Computed values

Ag2InBS4 (space group I-4), (100) surface, 11.1 Å film
functional: r²SCAN+D4
valence band maximum below the vacuum level: 5.1 eV

hexagonal nickel dioxide (space group P6_3mc, hexagonal), 2D sheet, 3-layer slab
functional: r²SCAN+rVV10
valence band maximum below the vacuum level: 8.5 eV

Cu2HfS3 (space group P21/m), (100) surface, 6.0 Å film
functional: DFT-HSE06
valence band maximum below the vacuum level: 5.5 eV

MoSeTe, sheet
functional: DFT (LDA)
valence band maximum below the vacuum level: 5.2 eV

Cd3Zn2Te5 (space group Cm), (010) surface, 6.7 Å film
functional: DFT-PBEsol
valence band maximum below the vacuum level: 5.2 eV

trigonal MgAgCl3 (space group P-31m, trigonal), (10-10) facet, 5.7 Å slab
functional: DFT-r2SCAN
valence band maximum below the vacuum level: 7.5 eV

monoclinic In2GaAlS6 (space group C2/c, monoclinic), (1 1 0) facet, 8.3 Å slab
functional: DFT-r2SCAN
valence band maximum below the vacuum level: 6.4 eV

monoclinic VSnPtS6 (space group Cm, monoclinic), 2D sheet, 1 layer thick
functional: rVV10
remark: doubtful
valence band maximum below the vacuum level: 6.0 eV

trigonal RbPbTlBr6 (space group P312, trigonal), (11-20) facet, 11.3 Å slab
functional: DFT-PBEsol
valence band maximum below the vacuum level: 6.6 eV

cubic NaBaHgBi (space group F-43m, cubic), (1 1 0) facet, 8.5 Å slab
functional: DFT-HSE06
valence band maximum below the vacuum level: 3.6 eV

orthorhombic InGaSSe (space group Pmn2_1, orthorhombic), (1 0 0) facet, 7.7 Å slab
functional: DFT-PBEsol
valence band maximum below the vacuum level: 5.7 eV

rhombohedral barium zirconate (space group R-3c, rhombohedral), (10-10) facet, 6.8 Å slab
functional: DFT-PBEsol
valence band maximum below the vacuum level: 5.6 eV